[r²SCAN+rVV10] freestanding (0001)-oriented film of wurtzite ZnO (P63mc, 7 cation layers thick), 2×2 cell, adsorbates: OH⁻ (positive face) and H⁺ (negative face), coverage 2 per 36 Å² on each face (remark: not checked against measurements): effective coordination number in cation layer 7 (counted from the polarization's positive face) = 3.8